Computed values

crystal; system; theory; remark; threshold defect concentration (lowering the lattice thermal conductivity at 300 K by 10%) [cm⁻³]; threshold defect concentration (lowering the lattice thermal conductivity at 300 K by 50%) [cm⁻³]
4H-SiC; tungsten substitutional on carbon (W_C), 4H, C h-site, q = 0, off-site relaxed W, akin to an interstitial plus adjacent vacancy, directional average; HSE06 (partly with r²SCAN force constants) + T-matrix and Boltzmann transport; "the same calculation in r2SCAN missed its lab check; from a small supercell, whose images affect the defect strongly"; 6e+17; 1.5e+19